DD-PBE0 on HSE06 geometries run on HfZrO4 (space group Pc), Al on Hf's site next to Ta on Hf's site, polar orthorhombic phase, Hf and Zr in alternate (001) planes, charge -1, spin 1/2, about C1 symmetry, nucleus: O with 1 Ta at 2.04 Å, 1 Zr at 2.12 Å and 1 Hf at 2.16 Å, 2.04 Å from the atom with the most spin finished: ¹⁷O Fermi contact term = 3.98 MHz, A_dip(¹⁷O) (A∥ = A_iso + 2A_dip) = -3.54 MHz, ¹⁷O quadrupole coupling constant = 2.51 MHz, Voronoi atomic spin population ρ = 0.042 electrons
r2SCAN on HSE06 geometries run on m-zirconium oxide, Si_Zr–Ti_Zr center, charge -1, spin 1/2, about C1 symmetry, nucleus: O with 1 Ti at 2.06 Å and 3 Zr at 2.18 to 2.31 Å, 2.06 Å from the atom with the most spin (remark: in a test radical the isotropic part was over 25% off the all-electron value) finished: ¹⁷O Fermi contact term = 2.06 MHz, A_dip(¹⁷O) (A∥ = A_iso + 2A_dip) = -1.35 MHz